Computed values

| Crystal | Space group | Case | Theory | Remark | Result |
|---|---|---|---|---|---|
| gaseous Sn(tBu)(NMe2)3⁺ | - | doublet, cation of: (tert-butyl)tris(dimethylamido)tin | ωB97X-D3(BJ) | - | lowest Hirshfeld spin population of any NMe2 ligand 0.00; maximum Hirshfeld spin population (α − β) of one N(CH₃)₂ fragment 0.96 |
| hexagonal tantalum diboride (TaB2) | P6/mmm | vacancy-mediated aluminum diffusion, on the Ta sublattice, in a pair with one Ta vacancy | RPBE on r2SCAN geometries | the same calculation in r2SCAN missed its lab check | Q at fixed vacancy concentration 4.88 eV |
| reaction HCOOH* + F* → HCOO* + HF* on Mo(110) precovered with 10.7 F per nm² | - | supercell area of 1.12 nm² | optB88-vdW//rev-vdW-DF2 | not checked against measurements; the layer rearranges into a higher form than its reference, and a lower one may exist; an adsorbed state may be short-lived; the layer has a lower arrangement that the search missed | reaction energy at infinite separation of the adsorbed species 0.17 eV |
| gas-phase dissociation Ta(O)Me3⁻ → TaMe3 + O⁻ | - | - | ωB97M-V//ωB97X-D3(BJ) | not checked against measurements; a ground state's spin is unsure; spin-contaminated | D(0 K) 7.31 eV |
| single Ca impurity in carbon-doped silicon oxide (SiCOH) with 25% CH2 bridging | - | q = +2, EF = Eg/2 above the VBM, average of the lowest-energy sites of all cells | PBEsol on r2SCAN geometries | not checked against measurements; the glass is a bond-switching model | dissolution energy relative to bulk Ca -0.66 eV; solution energy relative to a free Ca atom -2.76 eV |
| elementary step NH2N* + * → NH2* + N* on Ni(111) | - | - | RPBE//rev-vdW-DF2 | not checked against measurements | reaction energy at infinite separation of the adsorbed species -0.68 eV |
| methylated amorphous SiO2 with 2.8 Si-CH3/nm² and 1.4 OH/nm² (model of SiOCH) | - | tetrakis(ethylmethylamido)hafnium adsorbed, 10 Pa gas pressure, 1.45 nm² cell | transition-state theory on r2SCAN+rVV10 | not checked against measurements; one patch of a glass that a learned potential made; the slab may have a lower form | log10(equilibrium coverage) of the molecularly adsorbed species at 250 °C, as a fraction of sites and with reactions neglected -6.7 |
| an isolated pair of neutral Mg and Pd atoms | - | lowest electronic state found, positive if the Pd end is positive | scalar-relativistic r2SCAN | - | dipole moment function μ(R) at R = 1.8 Å -1.09 D; dipole moment function μ(R) at R = 2 Å -1.25 D; dipole moment function μ(R) at R = 2.2 Å -1.30 D |
| monoclinic HfO2 | P21/c | interstitial Hf, charge +3, spin 1/2, about C1 symmetry, nucleus: Hf with 7 O at 2.00 to 2.24 Å, 2.92 Å from the atom with the most spin | r2SCAN on HSE06 geometries | - | atomic spin population (Voronoi partitioning) 0.032 electrons |
| L12 TiIr3 | Pm-3m | averaged over orientations, single crystal with fully diffuse surfaces | r2SCAN + a Boltzmann size-effect model | not checked against measurements; its bulk resistivity comes from a calculation that missed its lab check | film resistivity ρ at t = 5 nm, T = 295 K 20.8 micro-ohm cm; film resistivity ρ at t = 10 nm, T = 295 K 16.8 micro-ohm cm; film resistivity ρ at t = 20 nm, T = 295 K 14.6 micro-ohm cm; film resistivity ρ at t = 50 nm, T = 295 K 13.4 micro-ohm cm |
| B occupying Si sites at the coincidence-lattice interface of B20-structured CoSi(001) against Ti-terminated TiN(111) | - | interfacial solute density of one atom per 1.15 nm², 6:15 surface cells in coincidence at 0°, TiN side strained by 1.5% and -2.4% | r2SCAN | not checked against measurements; an idealized interface, with no sites tried inside the TiN; the host has moments that may be an artifact; the interface was relaxed in a higher electronic state; the conductor would break within itself first | free-surface segregation energy from a substitutional site in bulk CoSi (negative if bound), solute on the CoSi fracture surface -0.26 eV |
| cubic copper (Cu) | Fm-3m | atomic O_ads on the (111) face, close-packed, square-faceted A steps separated by 12.4 Å terraces on unreconstructed vicinal (557), one O for every 7.6 Å of step | r2SCAN+rVV10 on rescaled PBEsol geometries | not checked against measurements | step binding energy (most stable step site vs. most stable terrace site, positive if the step is favored) 0.22 eV; change in step energy per unit length on moving O from the terrace to the step -29 meV/Å; log₁₀(θ_step/θ_terrace) for the most favorable step and terrace sites in the dilute Boltzmann limit at 25 °C 3.7; log₁₀(θ_step/θ_terrace) for the most favorable step and terrace sites in the dilute Boltzmann limit at 200 °C 2.3; log₁₀(θ_step/θ_terrace) for the most favorable step and terrace sites in the dilute Boltzmann limit at 400 °C 1.6 |